At the DFT-PBEsol level, the O<sub>6</sub>PbSnSr<sub>2</sub> (010) surface (space group P2<sub>1</sub>/c) (thickness t = 11.8 Å) shows an electron affinity (EA) of 5.3 eV.

At the DFT-PBEsol level, the GeHf<sub>2</sub>Nb (110) surface (space group P4/mmm) (thickness t = 7.4 Å) shows a WF of 4.4 eV.